compound & symmetry & theory & result \\
\hline
Ca2NbN3 & Cmce & r2SCAN & nearest neighbours (Nb–N) 1.89 Å; nearest neighbours (Ca–N) 2.37 Å \\
Ti5Co4Ni & P4/mmm, No. 123 & r2SCAN & nearest neighbours (Ti–Co) 2.58 Å; nearest neighbours (Ti–Ni) 2.60 Å \\
Zr2MoFe3 & R-3m, No. 166 & r2SCAN & nearest neighbours (Fe–Fe) 2.55 Å; nearest neighbours (Mo–Fe) 2.56 Å; nearest neighbours (Zr–Fe) 2.99 Å \\
FePt2 & Cmcm, No. 63 & r2SCAN & nearest neighbours (Fe–Pt) 2.62 Å \\